First-principles data

Compound  Space group  Theory  Mean atomic volume [Å^3/atom]
CaRhGa₄  Cmcm  r2SCAN meta-GGA  18
La₄Co₂Zn₃  P2/m  r2SCAN meta-GGA  24
BaYPd₄In₂  P-6m2  r2SCAN meta-GGA  23
Ag₃PdF₈  C222  r2SCAN meta-GGA  17